First-principles data

formula	case	method	remark	Co 2p3/2 binding energy (referenced to the Fermi level, calibrated to one measured line) [eV]
pristine CoSi₂(111) terminated by a complete Si–Co–Si triple layer	surface Co atom (bonded to 7 Si, and to Si of the adsorbate; 0.4 Å below the adsorbate-free surface's top heavy atom) beside reacted SiH(NMe2)3 (split into C6H18N3Si (on Co and Si) and H (on Co)), surface coverage 0.91 nm⁻²	PBEsol ΔSCF on r2SCAN+rVV10 geometries	its lab check passed, but had no case like this; its calibration, in a metal, may not carry over; other products may be lower	778.88
uncovered (0001) face of cobalt	surface Co atom (bonded to 9 Co, and to C of the adsorbate; level with the adsorbate-free surface's top heavy atom; one of 5 alike) beside reacted Pt(MeCp)Me3 (split into C7H10Pt (on Co) and 2 × CH3 (on Co)), surface coverage 1.19 nm⁻²	PBEsol ΔSCF on r2SCAN+rVV10 geometries	its lab check passed, but had no case like this; its calibration, in a metal, may not carry over; other products may be lower; about the mean of a spin-split line	778.22